First-principles data

- Y2Bi4S9 in C2/m: r2SCAN+rVV10 enthalpy of formation -1.06 eV atom⁻¹
- chalcopyrite cadmium tin arsenide: HSE06 enthalpy of formation -0.19 eV atom⁻¹ [lab value: formation enthalpy = -60.7 kJ/mol, or -0.157 eV/atom]
- Mg8Ni7RuRh8In8 in I-4m2: r²SCAN enthalpy of formation -0.39 eV atom⁻¹
- Mn2TiGe in Fm-3m: r²SCAN enthalpy of formation -0.28 eV atom⁻¹
- LaRuGe3 in Pm-3n: r²SCAN enthalpy of formation -0.60 eV atom⁻¹
- Tl3Si26 in P3m1: r2SCAN+rVV10 enthalpy of formation 0.04 eV atom⁻¹
- Mg12O11 in P4/mmm: r²SCAN enthalpy of formation -2.79 eV atom⁻¹
- Zn2PSe2S in C2/m: HSE06 enthalpy of formation -0.33 eV atom⁻¹
- La3Al2N3 in I4/mmm: r²SCAN enthalpy of formation -1.20 eV atom⁻¹
- Na2CaGeO4 in I-4: HSE06 enthalpy of formation -2.10 eV atom⁻¹
- Ba2Sc8Ir5Al3 in I4/mmm: PBEsol enthalpy of formation -0.64 eV atom⁻¹
- MgZr8Al2Pb3SnN4 in P3m1: r²SCAN enthalpy of formation -0.98 eV atom⁻¹